First-principles data

SnIn, (010) film, thickness ≈ 10 Å, indexed as {110} in the underlying cubic cell, Al substituted for the outermost In; WC; work function: 3.91 eV
ordered Hf0.5Zr0.5O2 [P21, no. 4]; PBE; calculated band gap: 3.73 eV
h-MgO, Mg_{i}^{×}, calculated in a cell of 32 atoms; r2SCAN; calculated widest gap near the Fermi level: 3.713 eV; calculated gap between filled and empty levels: 0.000 eV; vs experimental value: undoped MgO (Fm-3m): band gap 7.6 eV
ordered Sn0.5Ge0.5Sb [I-42d, no. 122], (110) slab, film thickness 8.6 Å; LDA; work function: 4.48 eV
PtMnTe2 [P-3m1, no. 164], (10-10) slab, film thickness 3.7 Å; MACE-MPA-0 (machine-learned potential); surface energy: 0.27 J/m2
GaTe, sheet; LAK; calculated band gap: 2.01 eV
GaAs, (110) slab, film thickness 16.3 Å; MS2; electron affinity: 4.09 eV; vs experimental value: electron affinity 4.07 eV (single crystal, (110) face, photoelectric threshold minus gap)
PdCo4 [Immm, no. 71]; MACE-MPA-0 (machine-learned potential); shear modulus (Hill average): 90.80 GPa; Young's modulus (Hill average): 233.5 GPa
NbSiC2 [R3m, no. 160], (11-20) slab, film thickness 9.6 Å; AM05; density of states within about 0.2 eV of the Fermi level: 0.331 states/eV per atom
ordered LiGa0.5Al0.5O2 [C2/m, no. 12], (010) slab, film thickness 5.8 Å; HSE06@PBE; electron affinity: 2.83 eV
Ti2HfGeO8 [Cmm2, no. 35], V_{O}^{×} (site 2 of 4), calculated in a cell of 24 atoms; PBEsol (remark: doubtful); net spin moment of the cell: 0.261 μB; largest spin moment on one atom: 0.089 μB
ordered Cd0.5Mg0.25Zn0.25Cl2, sheet; PET-OMat-S (machine-learned potential); energy of mixing from CdZnCl4 and CdMgCl4 as such sheets: 0.485 meV/atom
InGaAl2O6 [Cm]; PBEsol; mean electron mass: 0.29 m_e
BiGaNiIr [Pmn21, no. 31]; LDA; density of states within about 0.2 eV of the Fermi level: 0.506 states/eV per atom
Li2ZnSnO4 [C2/m]; PBE+D3; calculated widest gap near the Fermi level: 1.992 eV; calculated gap between filled and empty levels: 1.992 eV
ScGaN2 [P3m1]; vdW-DF-C09; calculated band gap: 2.00 eV
ordered AlSe0.5S0.5 [Pmn21, no. 31], Se_{S}^{×}, calculated in a cell of 32 atoms; PBE; mean outward shift of the defect site's first shell of neighbours: 0.085 Å; largest shift of a host atom: 0.106 Å
matlockite-type BaFCl [P4/nmm], (100) surface, 4.3 Å film; PET-MAD-S 1.6 (machine-learned potential); surface energy: 0.40 J/m2
OsPtLi2O6 [R-3, no. 148], vanadium-for-Os substitution, site fraction 1/4; PET-OMAD-S (machine-learned potential); substitution energy: -4.42 eV
ordered SnSe1.25S0.75 [Cm, no. 8], sheet, 2L; HSE06@PBE; calculated smallest direct gap: 1.559 eV
Al4InYN6 [Cm, no. 8]; r2SCAN; hole mass (harmonic mean over directions): 1.333 m_e
GaAlN2 [P-4m2]; PBEsol; volume: 10.9 Å³/atom
CuAl2 [Immm, no. 71], (001) slab, film thickness 8.3 Å; PBE; density of states within about 0.2 eV of the Fermi level: 0.272 states/eV per atom
ordered Cd0.5Zn0.5S0.75Se0.25 [Pm, no. 6], In_{Cd} (next to 2 S and 2 Se), 25% In doping; PBE; lattice constant a: 6.862 Å; lattice constant b: 4.050 Å; lattice constant c: 7.008 Å; mean distance from the doped site to its 4 nearest neighbours: 2.644 Å; change in volume per atom: 1.836 %